crystal, symmetry, case, theory, remark, result
L12 TiPt3, -, +2% uniaxial strain along [111], PET-OMat-S (machine-learned potential), -, strain energy E_s 6.034 meV atom⁻¹; stress along the uniaxial loading direction (positive for tension) 6.207 GPa
CoBiSe, "Pmn21, orthorhombic", on the lattice of CoBiTe, DFT-LDA, -, calculated energy band gap 0.00 eV
LaTaO4 (lanthanum orthotantalate), "C2/c, monoclinic", -, r2SCAN+D3(BJ)-ATM, doubtful: it includes the strain energy of another functional's geometry, enthalpy of formation -3.54 eV per atom
ScZnRhO4, "Imma, orthorhombic", -, r²SCAN, -, calculated energy band gap 1.16 eV